Computed values

When orthorhombic NiSY2 [Cmcm, No. 63] is calculated with r2SCAN meta-GGA, the formation energy per atom is -1.32 eV per atom.

When monoclinic Al5Ti [P2/m, No. 10] (spin-orbit: if heavy) is calculated with r2SCAN with the coupling to phonons, the γ (r2SCAN, with SOC correction if any) is 8.23 mJ/(mol K²).